Simulation summary

r2SCAN ΔSCF on r2SCAN+rVV10 geometries gives a surface Ta atom (bonded to 10 Ta, and to 2 Cl and Si of the adsorbate; 0.2 Å above the adsorbate-free surface's top heavy atom; one of 3 alike) beside reacted Si2Cl6 (split into ClSi (on Ta), 5 × Cl (on Ta) and Si (on Ta)) on clean (110) surface of tantalum (coverage 0.81 × 10¹⁴ cm⁻²) (remark: its lab check passed, but had no case like this; other products may be lower) a Ta 4f7/2 binding energy (referenced to the Fermi level, calibrated to one measured line) of 22.42 eV, a ΔEB(Ta 4f7/2) relative to the substrate line of 0.85 eV, an initial-state Ta 4f7/2 chemical shift referenced to the substrate signal of 0.92 eV and a final-state contribution to the Ta 4f7/2 core-level shift relative to the substrate peak of -0.07 eV.
PBEsol ΔSCF on r2SCAN+rVV10 geometries predicts that a surface Ta atom (bonded to H and 3 N; level with the adsorbate-free surface's top heavy atom) beside reacted acetic acid (split into C2H3O (on Ta), O (on Ta) and H (on Ta)) on bare θ-TaN(0001), ending in Ta (coverage 1.12 × 10¹⁴ cm⁻²) (remark: its lab check passed, but had no case like this; the surface is metastable, as it has a lower form; its calibration, in a metal, may not carry over; other products may be lower) has a Ta 4f7/2 binding energy (referenced to the Fermi level, calibrated to one measured line) of 22.66 eV.